First-principles data

r2SCAN gives a Ga atom (bonded to 4 O; 3.22 Å from the defect) at an O vacancy (charge +2; the missing O was bonded to 2 In and 1 Ga; nearest metals In at 2.6 Å, In at 2.6 Å, Zn at 2.8 Å, In at 2.9 Å and Ga at 3.1 Å) in amorphous InGaZnO4 (cooled at 270 K/ps) (remark: not checked against measurements; a learned potential made the glass; without the cell's charged background, about 0.2 eV higher per unit of positive charge; with the core hole its sign may differ) an initial-state Ga 1s binding-energy shift (relative to its element's mean in the defect-free film) of -0.04 eV and an initial-state Ga 1s binding-energy shift (relative to the same atom without the defect) of -0.15 eV.